{"formula": "V₃HfSr₄O₁₂", "sg": "#229", "xc": "r2SCAN+U", "mass density [g/cm3]": 6.03, "E_compound − E_competing phases [meV per atom]": 26}
{"formula": "Ba₈Cu₄As₇O₃₂P", "sg": "#6", "xc": "r2SCAN+U", "magnetization M [Bohr magnetons per atom]": 0.00}
{"formula": "Be₈Ge₈BiP₁₅ (001) surface", "sg": "#1", "xc": "r²SCAN", "surface energy [J/m²]": 0.88}
{"formula": "Li₂RbCs₂Te₂", "sg": "#139", "xc": "r2SCAN+rVV10", "mass density [g/cm3]": 3.52, "E_compound − E_competing phases [meV per atom]": 54, "cohesive energy Ec [eV atom⁻¹]": 2.56, "density of states at the Fermi level [per eV per atom]": 0.18}
{"formula": "SrSnNb4O12", "sg": "P-1", "xc": "r²SCAN", "bulk modulus B0 [GPa]": 93}
{"formula": "MoTeO6", "sg": "P-1", "xc": "r²SCAN", "mass density [g/cm3]": 5.50, "E_compound − E_competing phases [meV per atom]": 12, "cohesive energy Ec [eV atom⁻¹]": 4.61}
{"formula": "HgSi2O4", "sg": "Imma", "case": "(101) surface", "xc": "r²SCAN", "remark": "may be polar", "surface energy [J/m²]": 1.13}
{"formula": "Ba₇I₂F₁₂", "sg": "#174", "xc": "DD-r2SCANH with spin-orbit coupling", "computed energy gap [eV]": 7.31}
{"formula": "MnAs2", "sg": "Pnnm", "xc": "r²SCAN", "magnetization M [Bohr magnetons per atom]": 0.00}
{"formula": "niobium trisulfide (10-3) surface", "sg": "#11", "xc": "r2SCAN+rVV10", "remark": "perhaps lowered by a distortion", "surface energy [J/m²]": 0.37}
{"formula": "TiNi3-type Pd₃Th (20-21) surface", "xc": "r²SCAN", "surface energy [J/m²]": 1.53}
{"formula": "TcTi₅La₆Sb₅AsO₃₆", "sg": "#5", "xc": "r²SCAN", "mass density [g/cm3]": 5.53, "E_compound − E_competing phases [meV per atom]": 21, "cohesive energy Ec [eV atom⁻¹]": 5.91}
{"formula": "In3GaN4", "sg": "I-42m", "xc": "r2SCAN+rVV10", "cell volume per atom [Å³/atom]": 14.3}
{"formula": "Ti22Ta2O49", "sg": "Pmm2", "xc": "r2SCANh", "computed energy gap [eV]": 2.29}
{"formula": "B1 strontium oxide", "xc": "r²SCAN", "remark": "no self-trapped carrier was found", "stabilization energy due to electron self-trapping [eV]": 0.00}
{"formula": "Cd₉Te₇Se₂", "sg": "#115", "xc": "r2SCAN+rVV10", "bulk modulus B0 [GPa]": 37}
{"formula": "WLa₂O₆", "sg": "#15", "xc": "r²SCAN", "formation energy from the elements [eV atom⁻¹]": -3.20, "measured": "WLa2O6 (phase not stated): formation enthalpy = -2807 kJ/mol"}
{"formula": "Bi₁₁InPd₆", "sg": "#8", "xc": "r²SCAN", "modulus of rigidity (G) [GPa]": 18, "Young modulus [GPa]": 48}
{"formula": "barium orthotitanate", "sg": "#42", "xc": "r²SCAN", "mass density [g/cm3]": 5.96, "E_compound − E_competing phases [meV per atom]": 15, "cohesive energy Ec [eV atom⁻¹]": 6.15, "measured": "Ba2TiO4 (P21/c): density = 5.3 g/cm³ (pycnometric)"}
{"formula": "Al₅O₁₀As", "sg": "#31", "xc": "r²SCAN", "magnetization M [Bohr magnetons per atom]": 0.00}
{"formula": "YbGeF₆ (01-15) surface", "sg": "#148", "xc": "r²SCAN", "WF [eV]": 5.29}
{"formula": "PdBaGe", "sg": "#198", "xc": "r²SCAN", "mass density [g/cm3]": 6.67, "E_compound − E_competing phases [meV per atom]": -102, "cohesive energy Ec [eV atom⁻¹]": 4.16, "density of states at the Fermi level [per eV per atom]": 0.22}
{"formula": "Zn₄CdHg₃Se₈", "sg": "#81", "xc": "r2SCAN+rVV10", "mass density [g/cm3]": 6.58, "E_compound − E_competing phases [meV per atom]": 14, "cohesive energy Ec [eV atom⁻¹]": 2.58}
{"formula": "Nd3CuO6", "sg": "C2/m", "case": "(111) surface, on: anion", "xc": "r²SCAN", "E_ads(H) on an anion [eV]": -1.64}
{"formula": "W₈Sn₈O₃₃", "sg": "#1", "xc": "r2SCAN+U", "bulk modulus B0 [GPa]": 72}
{"formula": "tristrontium tungstate", "sg": "#148", "xc": "r2SCANh", "cell volume per atom [Å³/atom]": 15.9}
{"formula": "KMo₂P₃O₁₂", "sg": "#60", "xc": "r2SCAN+U", "O vacancy formation energy E_vac at the surface [eV]": 3.42}
{"formula": "Nb₆As₇", "sg": "#187", "xc": "r²SCAN", "modulus of rigidity (G) [GPa]": 79, "Young modulus [GPa]": 201}
{"formula": "B-type lutetium oxide", "xc": "an optimally tuned hybrid (PBE-based)", "tuned short-range exact-exchange admixture [%]": 27.8, "quadratic spread of the Wannier function used to tune the functional [Å²]": 1.18}
{"formula": "Ru₃Th", "sg": "#127", "xc": "r²SCAN", "elongation of the equilibrium crystal habit": 1, "flatness of the crystal's equilibrium form": 1.01, "percentage of total facet area from the dominant form in the equilibrium morphology [%]": 18, "Wulff-shape surface energy Σγ_hkl A_hkl/ΣA_hkl [J/m²]": 1.89, "E_f of a 5 nm nanoparticle [eV atom⁻¹]": 0.058, "equilibrium crystal shape (ECS) sphericity Ψ": 0.97}
{"formula": "NiCo₂Ge₃", "sg": "#62", "xc": "r²SCAN", "largest local moment [μB]": 0.52, "magnetisation μ0M [T]": 0.00, "magnitude of the spin polarization at the Fermi level [%]": 0.00, "magnetic energy difference ΔE = E_other − EFM (lowest-energy other order) [meV per magnetic atom]": -5}
{"formula": "HfSc₂Ge₇Te₁₂", "sg": "#12", "xc": "r2SCAN+rVV10", "magnetization M [Bohr magnetons per atom]": 0.00}